With PBEsol+D3(BJ), we obtain for Ga2In2PSbAs2 [Pm] a theoretical band gap of 0.00 eV.
Calculations on Cd2Rb2F4BrCl [I4mm] with r2SCAN+D4 yield a theoretical band gap of 3.66 eV.
With HSE06 hybrid DFT, we obtain for BiAg5Ba2Se3S3 [Cm] a theoretical band gap of 1.83 eV.
With HSE06 hybrid DFT, we obtain for the francium copper silver oxide Fr2CuAgO4 [Amm2] (ε_[100] = +1%, uniaxial) a theoretical band gap of 2.84 eV.
Calculations on the cesium gold bromide CsAuBr2 [C2/m] with DD-RSH-CAM+SOC yield a theoretical band gap of 6.71 eV.
With HSE06 hybrid DFT, we obtain for the calcium aluminum oxide Ca3Al2O6 [I4/mmm] a theoretical band gap of 4.21 eV.
Calculations on Zn2Ge2P2SbAs [P1] (ε_biax = +2.4% in the (001) plane, all other strains zero) with HSE06 hybrid DFT yield a theoretical band gap of 0.93 eV.
With r2SCAN0+SOC, we obtain for Ga5PAsSb3 [R3m] (-1.6% (10-10) biaxial strain) a theoretical band gap of 0.71 eV.
Calculations on Al3InAsSb3 [Amm2] with HISS+SOC yield a theoretical band gap of 1.08 eV.
With r2SCAN meta-GGA, we obtain for the nickel aluminum silicide Ni3Al2Si [P4/mmm] a theoretical band gap of 0.00 eV.
With HSE06 hybrid DFT, we obtain for zinc blende InSb [F-43m] a theoretical band gap of 0.26 eV. When it is measured, the band gap is 0.18 eV (sphalerite, at Γ).
With r2SCAN+rVV10, we obtain for CrW2S4Se2 [P3m1] a theoretical band gap of 0.67 eV.